DFT results

Zr3N2 [R3m]
functional: r2SCAN+SOC
remark: doubtful: it includes the strain energy of another functional's geometry
formation energy: -1.52 eV per atom

Ru6Hf2C [Fm-3m]
functional: r2SCAN
density of states within about 0.2 eV of the Fermi level: 0.838 states/eV per atom

Ga4PAs3 [Pm], Ge incorporated on the As sublattice (Ge_As) (site 5 of 6), 1 in 12
functional: HSE06
remark: doubtful: it includes the strain energy of another functional's geometry
substitution energy: 1.69 eV

La3Se4 [I-43d], Br incorporated on the Se sublattice (Br_Se), 1 in 16
functional: r2SCAN+SOC
remark: doubtful: it includes the strain energy of another functional's geometry
substitution energy: 0.91 eV